- c-indium oxide, pair made of Ga replacing In and the H interstitial, charge +1, C1 symmetry, local vibrational mode: the highest of 4, mainly a stretch of O-H: PBEsol at r²SCAN's lattice (remark: rough, as the stretch pulls hard on its neighbours) harmonic wavenumber 3121 cm-1